First-principles data

Task: estimate the PBE result for neutral N_i in ordered Ge1.5Si1.5N4 in Imm2 (28-site supercell) (remark: doubtful).
Answer: total magnetization of the cell 0.500 μ_B and maximum site-projected spin moment 0.204 μ_B

Task: estimate the RPBE result for neutral v_Al in AlInO3 in R32 (40-site supercell).
Answer: total magnetization of the cell 3 μ_B and maximum site-projected spin moment 0.327 μ_B

Task: estimate the PBE result for Pb_Sc in a sheet of S3SbSc (25% Pb-doped) (remark: doubtful: the moment doesn't fit the electron count, so bands are partly filled on this k-mesh).
Answer: total magnetization of the cell 0.555 μ_B and maximum site-projected spin moment 0.101 μ_B

Task: estimate the r²SCAN result for neutral v_N (site 2 of 4) in α-N4Si3 (28-site supercell).
Answer: total magnetization of the cell 1 μ_B and maximum site-projected spin moment 0.113 μ_B

Task: estimate the rev-vdW-DF2 result for neutral v_B (site 2 of 2) in BN in P-6m2 (36-site supercell) (remark: doubtful: the moment doesn't fit the electron count, so bands are partly filled on this k-mesh).
Answer: total magnetization of the cell 0.764 μ_B and maximum site-projected spin moment 0.157 μ_B

Q: What does rSCAN give for a neutral S vacancy (site 2 of 3) in Zr2S3Se in P3m1 (24-atom cell) (remark: doubtful: the moment doesn't fit the electron count, so bands are partly filled on this k-mesh)?
A: The total magnetization of the cell is 1.766 μ_B and the maximum site-projected spin moment is 0.240 μ_B.

Task: estimate the r²SCAN result for Mn_Al (site 2 of 3) in ordered Ga0.5Al0.5N in P3m1 (on 1 of 12 sublattice sites).
Answer: total magnetization of the cell 3.998 μ_B and maximum site-projected spin moment 3.598 μ_B

Task: estimate the PBE result for neutral v_Zn (site 1 of 5) in CdS5SeZn5 in P3m1 (36-site supercell) (remark: doubtful: the moment doesn't fit the electron count, so bands are partly filled on this k-mesh).
Answer: total magnetization of the cell 0.751 μ_B and maximum site-projected spin moment 0.096 μ_B

Task: estimate the PBE result for neutral v_Hf in Hf2O8TiZr in I-42m (24-site supercell) (remark: doubtful: the moment doesn't fit the electron count, so bands are partly filled on this k-mesh).
Answer: total magnetization of the cell 1.311 μ_B and maximum site-projected spin moment 0.268 μ_B

Q: What does AM05 give for Si substituting for Al (site 1 of 5) in Co2NiCu2Al5 in P4mm (20% Si) (remark: doubtful)?
A: The total magnetization of the cell is 0.138 μ_B and the maximum site-projected spin moment is 0.173 μ_B.

Task: estimate the PBEsol result for neutral v_Cr in spinel CoCr2O4 (28-site supercell).
Answer: total magnetization of the cell 29.99 μ_B and maximum site-projected spin moment 2.797 μ_B

Task: estimate the r2SCAN+D3(BJ)-ATM result for neutral v_Sn (site 4 of 4) in CSn in P63mc (48-site supercell) (remark: doubtful).
Answer: total magnetization of the cell 4 μ_B